orthorhombic Y2TiO5 (space group Pnma)
functional: hybrid DFT (HSE06)
calculated least direct gap: 5.39 eV
calculated band gap with spin-orbit coupling: 5.25 eV
density: 4.76 g/cm³
energy above competing phases: -29 meV/atom

Hg2Zn2TeSe3 (space group C2)
functional: hybrid DFT (HSE06)
calculated least direct gap: 0.93 eV

Sr3Nb2O8 (space group R-3)
functional: hybrid DFT (HSE06)
calculated least direct gap: 6.25 eV

layered monoclinic GeSe2
functional: hybrid DFT (HSE06)
calculated least direct gap: 2.44 eV
calculated band gap with spin-orbit coupling: 2.38 eV
measured: band gap = 2.5 eV (crystalline)

InScTe3 (space group C2/m)
functional: HSEsol
calculated least direct gap: 0.79 eV
calculated band gap with spin-orbit coupling: 0.62 eV
density: 5.58 g/cm³
energy above competing phases: 64 meV/atom

Tl3AsSe4 (space group Pnma)
functional: HSEsol
calculated least direct gap: 1.39 eV
calculated band gap with spin-orbit coupling: 1.23 eV
density: 7.08 g/cm³
energy above competing phases: -12 meV/atom

Be2(BO3)F (space group R-3c)
functional: hybrid DFT (HSE06)
calculated least direct gap: 8.16 eV

Ga2SbP (space group I-42d)
functional: hybrid DFT (HSE06)
calculated least direct gap: 1.71 eV